DFT results

Fr2NaBiBr6 [Fm-3m, No. 225] by r2SCAN+rVV10 → hydrostatic pressure coefficient of the energy gap 7.2 meV/GPa, calculated dE_g/d ln V -0.14 eV, calculated rate of change of the minimum vertical gap with the natural logarithm of volume -0.61 eV, bulk modulus (K) 20.2 GPa
Dy3CuSnSe7 [P6_3, No. 173] by r2SCAN meta-GGA (remark: 4f levels left out) → hydrostatic pressure coefficient of the energy gap 26.2 meV/GPa, calculated dE_g/d ln V -1.43 eV, calculated rate of change of the minimum vertical gap with the natural logarithm of volume -1.44 eV, bulk modulus (K) 54.6 GPa